First-principles data

Task: estimate the optB86b-vdW result for Sn substituting for Ga in Rh7Ga (Fm-3m) (1 in 4).
Answer: density of states within about 0.4 eV of the Fermi energy 1.093 states/eV per atom

Q: What does DFT (PBEsol) give for Co substituting for Pt in CePt2 (Fd-3m) (1 in 16)?
A: The density of states within about 0.4 eV of the Fermi energy is 2.713 states/eV per atom, the spin polarization near EF is 34.40 %, the net μ_spin per cell is 3.398 Bohr magnetons and the highest spin magnetic moment among all atomic sites is 0.481 Bohr magnetons.

Task: estimate the r2SCAN+rVV10 result for Y2Ni4GaGe3 (P-4m2, #115).
Answer: density of states within about 0.4 eV of the Fermi energy 0.566 states/eV per atom

Task: estimate the AM05 result for VZn3Pt5 (Imm2).
Answer: density of states within about 0.4 eV of the Fermi energy 0.672 states/eV per atom